silver zinc gallium telluride AgZnGaTe<sub>3</sub> (No. 8), temperature: 300, grain: 20 | Boltzmann equation in PET-MAD, on a structure that the potential relaxed and DFT didn't | κ<sub>l</sub>,avg (grain size 20 nm, 300 K, MLIP-BTE): 1.07 W/m·K
Ga<sub>2</sub>SiTe (No. 122), temperature: 300, grain: 20 | Boltzmann equation in PET-MAD, on a structure that the potential relaxed and DFT didn't | κ<sub>l</sub>,avg (grain size 20 nm, 300 K, MLIP-BTE): 2.65 W/m·K
zircon-type LuVO<sub>4</sub>, temperature: 300, grain: 20 | Boltzmann equation in PET-MAD, on a structure that the potential relaxed and DFT didn't | κ<sub>l</sub>,avg (grain size 20 nm, 300 K, MLIP-BTE): 3.22 W/m·K